Compound	Space group	Theory	Formation energy [eV/atom]	measured
Ca2Ru3B5	No. 5	DFT-r2SCAN	-0.47	-
benitoite-type KCaP3O9	-	DFT-r2SCAN	-2.63	-
SrMg2N2	No. 164	r²SCAN+rVV10	-0.93	-
stibnite Sb2S3	-	rev-vdW-DF2	-0.32	formation enthalpy -151.4 kJ/mol (stibnite, 298.15 K)
stannite Cu2ZnSiTe4	No. 121	DFT-r2SCAN	-0.23	-
SrAg3Si	No. 129	DFT-r2SCAN	-0.23	-
Zr4Ti3	P-6	DFT-r2SCAN	0.04	-
Ti3GaC	No. 221	DFT-r2SCAN	-0.70	-
Na2MgMnO4	No. 10	r²SCAN+U	-2.21	-
Ag2PS3	No. 19	DFT-HSE06	-0.28	-
V5GaC2	No. 38	DFT-r2SCAN	-0.44	-
RbBS2	R-3c	r²SCAN+rVV10	-1.02	-
Y2Fe5Ni3B2	P6mm	DFT-r2SCAN	-0.29	-
PbCrO(BO3)	No. 62	DFT-HSE06	-2.11	-
Rb2PbO2	No. 2	r²SCAN+rVV10	-1.41	-
HfTa2B2	No. 127	DFT-r2SCAN	-0.58	-
Ag3SbS4	No. 121	DFT-r2SCAN	-0.18	-
Y4PdGa3	Pmm2	DFT-r2SCAN	-0.76	-
Hf2GaSb3	No. 115	rev-vdW-DF2	-0.46	-
chalcopyrite MgSnAs2	-	r²SCAN+rVV10	-0.40	-
Ba3VO6	P-1	DFT-r2SCAN	-2.65	-
Ag2Al5	No. 166	DFT-r2SCAN	-0.01	-
Li3Ca2Ni3N3	No. 10	DFT-r2SCAN	-0.54	-
ZrB	No. 166	DFT-r2SCAN	-0.76	-